1. amorphous InGaZnO₄ cooled from the melt at 3 K/ps, In atom (neighbours O at 2.08, 2.14, 2.15, 2.22, 2.24 and 2.30 Å; nearest metal Zn at 2.92 Å; 4.73 Å from the defect) at an O vacancy (charge +1; the missing O was bonded to 1 Ga and 2 Zn; nearest metals Ga at 1.8 Å, Zn at 2.1 Å, Zn at 2.1 Å, Zn at 3.2 Å and Zn at 3.5 Å): LAK on r2SCAN geometries (remark: not checked against measurements; a learned potential made the glass; the isotropic part lacks core polarization; this form is never the stable one in HSE06) A_iso(¹¹⁵In) 74.3 MHz, principal value of A(¹¹⁵In) with the smallest magnitude 73.0 MHz, ¹¹⁵In A-tensor principal value (middle by absolute value) 74.0 MHz, largest-magnitude principal value of the ¹¹⁵In hyperfine tensor 75.8 MHz